cubic GaP, Zn-Si pair (Zn_{Ga}–Si_{Ga}), charge 0, Cs symmetry, local vibrational mode: the highest of 3, mainly a stretch of P-Si by DFT-r2SCAN -> ω_harm 467 cm^-1, harmonic wavenumber for a supercell of 64 lattice sites with single-k-point sampling 465 cm^-1, harmonic vibrational frequency with silicon-30 substituted for the defect's silicon-28 atom 459 cm^-1
bare a-Al2O3, surface Al atom (bonded to 4 O, and to Cl of the adsorbate; 1.0 Å below the adsorbate-free surface's top heavy atom) beside intact adsorbed ZrCl4, coverage 0.90 per nm² by r²SCAN on r²SCAN+rVV10 geometries (remark: one small patch, and a learned potential made the glass; at best metastable, as a reacted form is lower) -> initial-state Bader charge of Al (no core hole) 2.48 e, Q_Bader of Al (final state, incl. core-hole charge) 2.85 e
amorphous indium-gallium oxide (3:1 In:Ga), O atom (bonded to 3 In and 1 Ga; 2.92 Å from the defect) at an O vacancy (charge 0; the missing O was bonded to 3 In and 1 Ga; nearest metals Ga at 1.6 Å, In at 2.0 Å, In at 2.3 Å, In at 2.7 Å and Ga at 3.4 Å) by DFT-r2SCAN (remark: not checked against measurements; a learned potential made the glass; it may ionize in a larger cell; with the core hole its sign may differ) -> ΔE_B(O 1s, initial state) with respect to the pristine-film O average 0.15 eV, initial-state ΔBE(O 1s) vs. the same atom without the defect 0.10 eV
Ti5Si3 (P63/mcm), O at a vacancy of Si near Si on Ti's site, replacing one 4d Ti atom by RPBE (remark: not checked against measurements; probably only metastable against splitting into two defects) -> formation energy relative to that of interstitial O next to a vacancy of Ti, vacancy on the 4d Ti site -0.23 eV